KNaTaNbO6 (Pmmm, #47) / SevenNet-l3i5 (machine-learned potential) / cell volume per atom: 13.0 Å³ per atom
ZrTiSe4 (I-4m2), +3% uniaxial strain along [100] / DFT-PBE (remark: doubtful) / density of states within about 0.2 eV of the Fermi energy: 0.213 states/eV per atom